rhombohedral AgPt8Y3 [R3m, rhombohedral] was studied in r2SCAN meta-GGA, where its lightness (L*) equals 81, its colour parameter a* equals -5, its b* equals -2 and its chroma in the CIE L*a*b* colour space equals 5.

Within r2SCAN meta-GGA, ScAlSi [Cmcm] is found to have an elastic constant C44 of 64.2 GPa, an elastic constant C55 of 60.9 GPa and an elastic constant C66 of 94.9 GPa.

Within r2SCAN meta-GGA, hexagonal IrMg3 [P6_3cm, hexagonal] is found to have an elastic constant C11 of 135 GPa, an elastic constant C12 of 67.4 GPa, an elastic constant C13 of 45.5 GPa, an elastic constant C33 of 146 GPa and an elastic constant C44 of 29.4 GPa.

Within r2SCAN+U+rVV10, tetragonal AsMoO5 [P4/n, tetragonal] is found to have a net magnetization of 0.00 μB/atom.

rhombohedral C2MnNa2O6 [R-3, rhombohedral] was studied in r2SCAN+U, where its formation energy equals -1.91 eV atom⁻¹.

Ba3SmRu2O9 [P63/mmc] was studied in r2SCAN shifted to the HSE06 gap, where its long-wavelength refractive index equals 2.40, its ε∞ equals 5.76, its optical constant n at 589 nm equals 2.43, its long-wavelength Δn equals 0.307, its birefringence (λ = 589 nm) equals 0.663 and its direct absorption onset at α = 1 μm⁻¹ equals 1.72 eV.

Within r2SCAN meta-GGA, tetragonal Au2SnZr [P4/mmm, tetragonal] is found to have an ε1 at 633 nm of 3.1 and an absorptive part ε2 of the complex permittivity for 633 nm light of 20.

Within r2SCAN+rVV10 shifted to the HSE06 gap, triclinic C12H16Cl2N4O5 [P-1, triclinic] is found to have a direct absorption onset at α = 1 μm⁻¹ of 3.74 eV, a theoretical onset–gap separation (E_onset − E_gap) of 0.10 eV, a direct absorption onset at α = 10 μm⁻¹ of 3.86 eV, a direct-transition absorption coefficient α(589 nm) of 0.00 per μm and a photovoltaic efficiency limit of a 0.5 μm film from direct optical transitions of 0.4 %.